Computed values

Task: estimate the HSE06 result for interstitial Nb in GaNbO4 (C2/m).
Answer: charge-state transition level (5+/4+) referenced to the VBM 2.34 eV, charge-state transition level (5+/4+) under the CBM 2.78 eV, charge-state transition level (4+/3+) referenced to the VBM 2.71 eV, charge-state transition level (4+/3+) under the CBM 2.41 eV, charge-state transition level (3+/2+) referenced to the VBM 3.72 eV and charge-state transition level (3+/2+) under the CBM 1.40 eV

Q: What does r2SCAN give for a (110) slab of cubic In1 Ni4 Y1 (F-43m) (terminated by a half-occupied layer of Ni over YNi2In)?
A: The perpendicular relaxation of the outermost nickel atoms away from the slab's central plane is -0.33 angstrom.

Task: estimate the r2SCAN result for a (001) slab of triclinic B6 Ba2 O12 Zn1 (P-1) (terminated by Zn over O).
Answer: mean in-plane tensile surface stress 0.4 N/m

Q: What does r2SCAN give for a (20-21) slab of hexagonal Mn1 Pd1 Si1 (P-62m) (terminated by a half-occupied layer of Pd over MnSi, pattern: 1 of 2 that end so)?
A: The perpendicular relaxation of the outermost palladium atoms away from the slab's central plane is -0.22 angstrom.

Q: What does HSE06 give for the (110) surface of MgCdZn2O4 (I-42m) (ending in MgCdO2 over O, from the bulk band edges)?
A: The ionization potential is 6.1 eV.

Task: estimate the RPA+ on r²SCAN's orbitals result for Sn_i diffusion in β-Si3N4 (charge state +2) (remark: this method missed its lab check).
Answer: ΔE_m ([0 0 1] direction) 0.08 eV

Task: estimate the r2SCAN result for a (010) slab of monoclinic Co1 Cu3 O16 P4 (Pm) (terminated by 2 O over Cu2P2O4).
Answer: WF 8.2 eV

Task: estimate the HSE06 result for interstitial Hf in Ruddlesden-Popper Sr2HfO4 (I4/mmm) (remark: The perfect crystal gains by a distortion that a defect or a carrier set off in another calculation, so it is probably unstable at 0 K, and these numbers are for the undistorted form).
Answer: charge-state transition level (4+/2+) referenced to the VBM 3.92 eV and charge-state transition level (4+/2+) under the CBM 1.35 eV

Q: What does r²SCAN with HSE06 band edges give for a vacant Zr site (VZr) in orthorhombic Na1 O4 Rh1 Zr1 (Imma)?
A: The charge-state transition level (2−/3−) referenced to the VBM is 1.94 eV, the charge-state transition level (2−/3−) under the CBM is 1.14 eV, the charge-state transition level (3−/4−) referenced to the VBM is 2.15 eV and the charge-state transition level (3−/4−) under the CBM is 0.93 eV.

Q: What does r2SCAN give for a (010) slab of orthorhombic Nd1 Rh1 Si2 (Cmcm) (terminated by Si over Nd)?
A: The mean in-plane tensile surface stress is 0.3 N/m.

Q: What does r2SCAN give for a (100) slab of orthorhombic Mg2 Pd1 Y1 (Cmcm) (terminated by Mg2 Pd1 Y1 over Mg2 Pd1 Y1)?
A: The perpendicular relaxation of the outermost yttrium atoms away from the slab's central plane is -0.19 angstrom, the perpendicular relaxation of the outermost palladium atoms away from the slab's central plane is -0.17 angstrom and the perpendicular relaxation of the outermost magnesium atoms away from the slab's central plane is 0.02 angstrom.

Q: What does r²SCAN+rVV10 with HSE06 band edges give for a Cr-on-Cu substitution (CrCu) in monoclinic Al2 Cu2 Se1 Te3 (C2) (in the growth that favours it most)?
A: The E_form (E_F at midgap) is 1.38 eV.